Simulation summary

According to PET-OMAD-S+D3(BJ) (machine-learned potential), a two-dimensional structure of MoSeTe [R3m] (N = 2 layers) has an energy of cleavage of 1.0 J m-2.
According to vdW-DF-cx, a two-dimensional structure of LaI3 [R-3] (N = 2 layers) has an energy of cleavage of 0.2 J m-2.
At the PET-OMAD-S+D3(BJ) (machine-learned potential) level, a two-dimensional structure of Sb4SeS5 [Cm] (N = 2 layers) shows an energy of cleavage of 0.6 J m-2.
According to PBE+D3(BJ), a two-dimensional structure of tetragonal BiOCl [P4/nmm] (number of layers: 1) has an energy of cleavage of 0.4 J m-2.
According to r²SCAN, a sheet of LiC12 [P6/mmm] (1 layer) (remark: doubtful: it includes the strain energy of another functional's geometry) has an energy of cleavage of 0.1 J m-2.
At the rev-vdW-DF2 level, a two-dimensional structure of Hf3ZrSe8 [P2/m] (number of layers: 1) shows an energy of cleavage of 0.3 J m-2.
At the PBE+D3(BJ) level, a sheet of 1T-PtSe2 [P-3m1] (4 layers) shows an energy of cleavage of 0.7 J m-2.
At the PET-MAD-S 1.6+D3(BJ) (machine-learned potential) level, a sheet of brucite MgH2O2 [P-3m1] (5 layers) shows an energy of cleavage of 0.6 J m-2.
According to r2SCAN+D3(BJ), a two-dimensional structure of W2Mo2S5Se3 [Cm] (N = 2 layers) has an energy of cleavage of 0.5 J m-2.
According to PET-OMat-S+D3(BJ) (machine-learned potential), a two-dimensional structure of ZrSn3Se8 [P-3m1] (N = 2 layers) has an energy of cleavage of 0.4 J m-2.
According to r2SCAN+D3(BJ), a two-dimensional structure of WMoS2Te2 [Cm] (number of layers: 1) has an energy of cleavage of 0.5 J m-2.
At the PBE+D3(BJ) level, a sheet of VSn2S3Se3 [Cm] (2 layers) shows an energy of cleavage of 0.4 J m-2.
According to PET-MAD-S 1.6+D3(BJ) (machine-learned potential), a sheet of Hf4TiSe10 [C2/m] (1 layer) has an energy of cleavage of 0.4 J m-2.
According to SevenNet-0+D3(BJ) (machine-learned potential), a two-dimensional structure of MoSe2 [P21/m] (number of layers: 1) (remark: doubtful) has an energy of cleavage of 0.5 J m-2.
According to rev-vdW-DF2, a two-dimensional structure of MgGeSi2O6 [R3] (N = 2 layers) has an energy of cleavage of 0.4 J m-2.
At the r2SCAN+D3(BJ) level, a sheet of alpha-SnO [P4/nmm] (4 layers) shows an energy of cleavage of 0.5 J m-2.